1. ZrTiZnIn [P4mm]: LDA V/N 17.4 Å³/atom
2. Fe2Ga2Ge [P-3m1]: PBEsol+SOC (remark: not the ground state) average DOS within approximately ±0.2 eV of the Fermi level 0.903 states/eV per atom, largest on-site spin moment 1.710 Bohr magnetons, largest magnitude of the atomic orbital moment μL 0.050 Bohr magnetons
3. TaRhIr2 [P4/mmm]: PET-OMAD-S (machine-learned potential) V/N 14.5 Å³/atom
4. BaIr2Co [R3m]: PBEsol magnetic moment per atom 0.48 μB/atom
5. Bi3SbSe2Te4 [R3m]: HISS calculated energy band gap 1.02 eV
6. BaLa2Ag [P4mm]: AM05 average DOS within approximately ±0.2 eV of the Fermi level 1.264 states/eV per atom, ⟨vF⟩ 2.712 10⁵ m/s
7. Ca2RhAgN [P4/mmm]: r2SCAN electron-phonon resistivity at 300 K 8.2 micro-ohm cm
8. Nb2RhSi2 [P4/mbm]: optB88-vdW heat of formation -0.59 eV atom⁻¹
9. KAg2PSe4 [I-42m], using the KAg2PS4 cell parameters: PBEsol (remark: without LO-TO splitting) maximum zone-center phonon frequency (no LO-TO splitting) 455 cm-1
10. SrCuSi [I41md]: MS0 heat of formation -0.21 eV atom⁻¹
11. Na2HfZr3N6 [Cm]: optB88-vdW (remark: doubtful) mh* (harmonic average over directions) 0.486 m0
12. TlAsF6 (thallium hexafluoroarsenate) [R-3], -1.5% (11-20) biaxial strain: revTPSS calculated minimum direct energy gap 5.057 eV